Calculated properties

Crystal	Symmetry	Method	Result	lab value
AuTlCl4	P-1	r2SCAN+rVV10	density 5.53 g/cc; formation energy ΔEcp relative to the most competing phases 38 meV per atom; cohesive energy 2.66 eV per atom	-
GaCsS2-mC16	-	r2SCAN+rVV10	density 3.67 g/cc; cohesive energy 3.75 eV per atom	-
AgNO3·H2O	C2	DFT (r2SCAN)	density 3.38 g/cc; formation energy ΔEcp relative to the most competing phases 19 meV per atom; cohesive energy 3.52 eV per atom	-
PdTe2	Pa-3	DFT-PBEsol	density 8.46 g/cc; electronic density of states at the Fermi level N(EF) 0.36 per eV per atom	PdTe2 (Cd(OH)2 (C6) type, P-3m1): density 8.3 g/cm³ (single crystal, X-ray density)
Al2Bi2SrO7	C2/m	DFT (r2SCAN)	density 7.68 g/cc; formation energy ΔEcp relative to the most competing phases 52 meV per atom; cohesive energy 5.22 eV per atom	-
ZrCl4	Cmmm	r2SCAN+rVV10	density 2.92 g/cc; formation energy ΔEcp relative to the most competing phases 67 meV per atom; cohesive energy 4.34 eV per atom	ZrCl4 (P2/c): cohesive energy 4.28 eV per atom (heats of formation); ZrCl4 (monoclinic, P2/c): density 2.803 g/cm³ (288 K)
TlK3F4	I4/mmm	DFT (r2SCAN)	density 4.20 g/cc; formation energy ΔEcp relative to the most competing phases 15 meV per atom	-
beta-CdO2H2	-	r2SCAN+rVV10	density 5.01 g/cc; formation energy ΔEcp relative to the most competing phases -21 meV per atom; cohesive energy 3.53 eV per atom	density 4.79 g/cm³ (hexagonal)
TaCaN2	R-3m	DFT (r2SCAN)	density 8.59 g/cc; formation energy ΔEcp relative to the most competing phases 21 meV per atom; electronic density of states at the Fermi level N(EF) 0.31 per eV per atom	-
half-Heusler PbAuY	-	DFT (r2SCAN)	density 10.43 g/cc; formation energy ΔEcp relative to the most competing phases -97 meV per atom; cohesive energy 4.28 eV per atom; electronic density of states at the Fermi level N(EF) 0.034 per eV per atom	-
BiAuNa2	Cmcm	DFT (r2SCAN)	density 7.01 g/cc; formation energy ΔEcp relative to the most competing phases -34 meV per atom; cohesive energy 2.42 eV per atom	-
NbHfHS4	P3m1	r2SCAN+D4	density 5.13 g/cc; formation energy ΔEcp relative to the most competing phases 55 meV per atom	-